Task: estimate the N12 result for Mo incorporated on the Pt sublattice (Mo_Pt) in L11 PtCu (1 out of 16).
Answer: mean density of states in a window of roughly ±0.4 eV centred on EF 0.541 states/eV per atom